ordered Hf0.5Ti0.5Si0.5Ge0.5O4 [Imm2]; BEEF-vdW (remark: doubtful: the cell and its end members may not have kept one structure); energy relative to the composition-weighted average of HfTiGe2O8 and HfTiSi2O8 in their Imm2 forms: 2.874 meV per atom